Calculated properties

* tetragonal cesium rubidium palladium fluoride CsRb2PdF5 (space group P4/mbm): r2SCAN average on-site force constant of Cs 25 N/m, average on-site force constant of Rb 47 N/m, average on-site force constant of Pd 413 N/m, average on-site force constant of F 94 N/m
* chalcopyrite-type silver iron sulfide: r2SCAN average on-site force constant of Ag 47 N/m, average on-site force constant of Fe 173 N/m, average on-site force constant of S 132 N/m
* tetragonal K3SeO4F (space group I4/mcm): r2SCAN average on-site force constant of K 40 N/m, average on-site force constant of Se 977 N/m, average on-site force constant of O 252 N/m, average on-site force constant of F 37 N/m
* triclinic strontium pyrovanadate (space group P-1): r2SCAN average on-site force constant of Sr 112 N/m, average on-site force constant of V 731 N/m, average on-site force constant of O 236 N/m
* triclinic PbBiO5P (space group P-1): r2SCAN average on-site force constant of Pb 86 N/m, average on-site force constant of Bi 222 N/m, average on-site force constant of P 945 N/m, average on-site force constant of O 266 N/m
* monoclinic NaZn(CO3)(OH) (space group Pc): r2SCAN average on-site force constant of Na 43 N/m, average on-site force constant of Zn 198 N/m, average on-site force constant of H 247 N/m, average on-site force constant of C 891 N/m, average on-site force constant of O 391 N/m
* triclinic AgB2S4O16 (space group P-1): r2SCAN average on-site force constant of Ag 174 N/m, average on-site force constant of B 468 N/m, average on-site force constant of S 1235 N/m, average on-site force constant of O 410 N/m
* CrI3 (space group C2/m): r²SCAN+U+rVV10 average on-site force constant of Cr 143 N/m, average on-site force constant of I 72 N/m